* RbNaO (P4/nmm, No. 129), (1 0 0) surface, 4.0 Å slab: BLYP+D3(BJ) VBM depth below vacuum 1.4 eV
* Ba3MnSb2O6 (P-3, No. 147), point defect K_Ba (9-fold site), on 1 of 9 sublattice sites: PBEsol mean density of states in a window of roughly ±0.4 eV centred on EF 0.207 states/eV per atom, spin polarization P close to the Fermi level 7.41 %, total spin magnetic moment of the cell 12.76 μB, largest local magnetic moment (spin contribution) 3.861 μB
* AuCu (Pmma), neutral Cu vacancy, 32-atom cell, Cu-rich: HSE06 (remark: doubtful: it includes the strain energy of another functional's geometry) E_form 0.7 eV
* Sr2ZnGe2OS6 (P-421m, No. 113), point defect Bi_S (next to 1 Ge), on 1 of 12 sublattice sites: PBEsol (remark: doubtful) total spin magnetic moment of the cell 0.499 μB, largest local magnetic moment (spin contribution) 0.170 μB